Simulation summary

Cd4SSeTe2 (Pm), -0.5% uniaxial strain along [010] by PBE → cell volume per atom 32 A^3/atom
rhombohedral Pb$_2$BiTaO$_6$ (R$\bar{3}$), +2% uniaxial strain along [11-20], other dimensions held by PBE → strain energy E$_s$ 2.721 meV atom⁻¹, uniaxial stress (tension positive) 3.115 GPa
tetragonal BaSc$_2$ZrO$_6$ (P4/mmm) by PBEsol (remark: without LO-TO splitting) → highest-frequency Γ mode without LO–TO splitting 824 cm⁻¹
rhombohedral CSiGe$_2$ (R3m) by PBEsol → electronic density of states near the Fermi level (within about 0.2 eV) 0.122 states/eV per atom